Task: estimate the vdW-DF-cx result for the (110) surface of B2 NiMn [Pm$\bar{3}$m] (6.2 Å film).
Answer: specific surface energy 2.51 J/m²